DFT-PBE predicts that a neutral vacant Rh site (Va_Rh) (site 2 of 2) in hexagonal Rh₆PbGe (P6̄m2, No. 187) (24-atom cell) has a density of states within about 0.4 eV of the Fermi energy of 1.027 states/eV per atom. DFT (LDA) gives the (010) facet of monoclinic MgIn₂ (C2/m, No. 12) (10.8 Å film) (remark: doubtful: it includes the strain energy of another functional's geometry) a surface energy σ of 0.73 J/m^2.